Calculations on ScTi4N5 in Immm, No. 71 (substrate: TiN(001)) with r²SCAN yield a misfit strain for the best simple lattice match to TiN(001) of 11.6 % and a smallest commensurate supercell area on TiN(001) with strain ≤ 2% of 45 Å².